Simulation summary

1. Mn-Fe-Co-Ni compound Mn3Fe2CoNi3 in P4mm, No. 99: r²SCAN misfit strain for the best simple symmetry-preserving match to MgAl2O4(001) 0.10 %
2. Mn-Ni-Al compound Mn3Ni4Al in Im-3m, No. 229: r²SCAN misfit strain for the best simple symmetry-preserving match to MgAl2O4(001) 1.7 %